{"compound": "uncovered TiN(100) compared with amorphous SiO2 having an OH density of 4.1 nm⁻²", "system": "initial uptake of Mo(C6H6)2 after the inhibitor acetylacetone (enol) (100 Pa; a full layer wherever it stays), precursor gas at 10 Pa", "method": "transition-state theory on r2SCAN+rVV10 (no better than guessing on published processes)", "remark": "this method missed its lab check on sticking probabilities; first steps on ideal surfaces, not a film's selectivity; one patch of a glass that a learned potential made; the limits are for a further step that takes 1 s or no time; the slab has a lower form; this approach missed its lab check on selectivity; uptake on SiO2 may be too low; uptake on TiN(100) is rough", "lower limit of lg(r_TiN(100)/r_SiO2) at 150 °C": -40.4, "lower limit of lg(r_TiN(100)/r_SiO2) at 250 °C": -32.6, "lower limit of lg(r_TiN(100)/r_SiO2) at 350 °C": -27.2, "upper limit of the base-10 logarithm of the uptake rate on TiN(100) relative to SiO2 at 150 °C": -37.5, "upper limit of the base-10 logarithm of the uptake rate on TiN(100) relative to SiO2 at 250 °C": -27.6, "upper limit of the base-10 logarithm of the uptake rate on TiN(100) relative to SiO2 at 350 °C": -20.9}